Calculated properties

* P (phosphorus) (No. 12): r2SCAN+rVV10 density-of-states mass of conduction electrons 0.79 m_0, N_c at 300 K 1.8e+19 per cm³, spacing of the two lowest CBs 0.58 eV, m_h* 1.7 m_0, m_dh* 3.7 m_0, effective density of states in the valence band at 300 K 1.8e+20 per cm³ [measured: P (black phosphorus, Cmce): hole mass 0.238 m_e (single crystal, cyclotron mass, field perpendicular to ac plane, 10.4 meV, cyclotron resonance)]
* KTlAg2Cl6 (R3): r2SCAN+rVV10 density-of-states mass of conduction electrons 0.69 m_0, N_c at 300 K 1.5e+19 per cm³, spacing of the two lowest CBs 2.56 eV, m_h* 2.0 m_0, m_dh* 7.5 m_0, effective density of states in the valence band at 300 K 5.2e+20 per cm³